Crystal; System; Method; Remark; Result
wurtzite BeO with Zn on 41.7% of the cation sites; stress-free, one quasi-random Be28Zn20O48 cell; HSE06 hybrid DFT; not checked against measurements; "lattice constant a 2.925 angstrom; lattice parameter c 4.718 angstrom"
the aqueous cleavage of the Si-H bond of Si(SiH3)(CH3)(OH)-H (a cluster model of silicon with carbon) by water; 3 further explicit waters, in pure water, associative path; PBE0-D3(BJ)/SMD//B3LYP-D4; "this method missed its lab check; in ωB97M-V/SMD it lies below a neighboring minimum, so is no barrier from that side"; free energy of TS1 (Si–O formation with H transfer) relative to the isolated reactants at 25 °C 99.9 kJ/mol